Calculated properties

crystal, space group, system, theory, remark, result
a free-standing (001) film of 8 cation layers cut from polar orthorhombic (Pca21) ZrO2, -, "polar axis c, with 1 × (OH⁻ added on the positive face and H⁺ added on the negative face) per 27 Å² cell", PBEsol on r2SCAN+rVV10 geometries, not checked against measurements, "surface energy (mean of both faces, relative to the crystal and free H2O at 0 K) 1.15 J/m2; energy relative to the bulk monoclinic (P21/c) phase and free H2O at 0 K 292.5 meV per cation; energy of the crystal that it was cut from relative to the bulk monoclinic (P21/c) phase 52.3 meV per cation"
Rh(cyclo[C(CHCH₃)CHCHCHCH])* on Rh(211), -, -, optB88-vdW//rev-vdW-DF2, the same calculation in rev-vdW-DF2 missed its lab check, "formation energy (against Rh(s), CH4(g) and H2(g)) 4.96 eV"
a-Al₂O₃ (7.2 OH/nm²), -, "reaction [CH3O3S]* + MoCl5 → Cl* + [CH3O3S]MoCl4 at a full inhibitor layer of methanesulfonic acid (bound by MeSO3H + OH* → CH3SO3* + H2O; 3.6 per nm²), less one molecule per cell,, in-plane cell area 1.11 nm²", r2SCAN+rVV10, not checked against measurements; in the adsorbed product the ligand only bridges to the surface; one patch of a glass that a learned potential made; the slab has a lower form, reaction energy (from the separated reactants to the adsorbed products) -0.46 eV
gaseous CuC3F5O2 in the saturated vapor over solid Cu4(C3F5O2)4 (C3F5O2 has SMILES O=C([O-])C(F)(F)C(F)(F)F), -, "molecular crystal, space group P-1, 2 formula units per primitive cell, an ordered model of a disordered crystal", rev-vdW-DF2, "this method missed its lab check on differences between like compounds; melting and decomposition are ignored; this method overstates metal-organics' vapor pressures, on average over tenfold; the crystal's bond lengths may be wrong, to judge by measurements; a very soft mode may overstate the entropy and pressure; this functional's sublimation energies depend on the pseudopotentials", mole fraction (at the temperature where the vapor pressure is 1 Torr) 1.6e-17
"C₂H₂ on H-covered Ru(0001) (θ_H = 1 ML, fcc hollows)", -, "coverage 0.99 per nm², reacted: C2H3 (with H from the surface, on Ru)", rev-vdW-DF2, not checked against measurements; other products may be lower, reactive adsorption energy from the gas (negative if exothermic) -1.83 eV
a-SiO₂ (4.1 OH/nm²), -, "reaction O-H* + Hf(OiPr)4 → O-Hf(OiPr)3* + iPrOH (Hf(OiPr)4 = tetraisopropoxohafnium), in-plane cell area 1.45 nm²", optB88-vdW//r2SCAN+rVV10, not checked against measurements; one patch of a glass that a learned potential made; the slab has a lower form, reaction energy (from the separated reactants to the adsorbed products) -2.40 eV; reaction energy (from the separated reactants to the separated products) -1.41 eV; desorption energy of the gaseous product 1.00 eV
bare (100) face of TiN, -, "reaction Ru(tmm)(CO)3 → Ru(tmm)(CO)2* + CO* (Ru(tmm)(CO)3 = tricarbonyl(trimethylenemethane)ruthenium) at a full inhibitor layer of 1-hexyne (bound by BuCCH → C6H9* + ½ H2; 5.6 per nm²), in-plane cell area 1.78 nm²", optB88-vdW//r2SCAN+rVV10, "not checked against measurements; a higher saddle may lie on the way; a spectator ligand has slipped on or left its metal; an unconfirmed saddle; the inhibitors move aside, over an unknown barrier", "transition-state energy (relative to the separated reactants) 2.20 eV; shift of the transition-state energy by the inhibitor (inhibited less uninhibited surface, each at its best site) 2.77 eV"
Si₀.₅Ge₀.₅(100)(2×1) with two H per dimer (one on each atom), -, "etch step (*GeH)(*Si)2SiH + HCl(g) → (*GeH)(*Si)SiHCl + *SiH (HCl breaking the Si-Si back bond), Si site with initial bond lengths Si–H 1.49 Å, Si–Si 2.35 and 2.36 Å, Si–Ge 2.46 Å, cleavage of the 2.36 Å bond, 1.22 nm² surface cell", HSE06-D3(BJ)//r2SCAN+rVV10, r2SCAN+rVV10 missed its lab check on barriers; a lower path may exist; one random arrangement of the alloy, activation barrier (from the adsorbed state) 1.46 eV; transition-state energy (relative to the separated reactants) 1.23 eV; reverse barrier 1.52 eV; overall barrier (largest rise from any state to a later one) 1.46 eV
gas-phase ion-pair production with cation rearrangement (e⁻ + CHF₂CF₂CH₂F → CHF₂CF₂CH₂⁺ + F⁻ + e⁻), -, "parent molecule: 1,1,2,2,3-pentafluoropropane", ωB97M-V//ωB97X-D3(BJ), not checked against measurements, thermochemical threshold energy at 0 K 9.21 eV
Zn(acac)* → Zn* + acac* on the Ir(111) surface, -, acac: acetylacetonate, r2SCAN+rVV10//rev-vdW-DF2, this method puts whole depositions too far uphill, reaction energy (each species adsorbed separately) 0.34 eV
a free-standing (011) film of 8 cation layers cut from polar orthorhombic (Pca21) Hf0.5Zr0.5O2, -, "polar axis c, Hf and Zr in alternate planes, with 1 H2O taken up on each face and 1 × (H⁺ taken off on the positive face and H⁺ added on the negative face) per 37 Å² cell", r2SCAN+rVV10, not checked against measurements, mean cation Bader charge in cation layer 7 (counted from the polarization's positive face) 2.68 e; mean cation Bader charge in cation layer 8 (counted from the polarization's positive face) 2.64 e
3C-SiC, F-43m, "interstitial Cl, charge +1", r2SCAN + T-matrix, not checked against measurements; the defect's scattering is probably a little low; a weak resonance can come from the cell's size, resonant phonon-scattering frequency 4.6 THz
gas-phase reaction HiPr-amd → CH3CH(CH3)NHC(CH3)N + CH3CHCH3, -, "HiPr-amd: N,N'-diisopropylacetamidine", r2SCAN-D4//PBE0-D3(BJ), not checked against measurements, reaction enthalpy at 298 K 285.9 kJ/mol
Ta, Im-3m, Cu on Ta's site, r²SCAN, the same calculation in PBEsol missed its lab check, isotropic principal value of the elastic dipole (positive if it expands the crystal) -7.1 eV
O interstitial close to the Si(110)/SiO₂ interface, -, "depth 0.3 Å in Si (interface 1), bonded to 3 Si in charge state +2 and to 2 Si in charge state 0", HSE06, one site in one model; one charge is only metastable; its depth differs with its charge; this method missed its lab check; includes rebonding, mass-weighted displacement ΔQ between the charge states (+2/0) 15.9 amu^½ Å
outward diffusion of O at the Al-terminated γ-TiAl(110) surface, -, "indices of the four-atom cell, 1.5 O atoms/nm², from its most stable site 2.15 to 5 Å deep to that up to 2.15 Å deep", BEEF-vdW on rescaled rev-vdW-DF2 geometries, not checked against measurements, overall barrier (without zero-point energy) 1.14 eV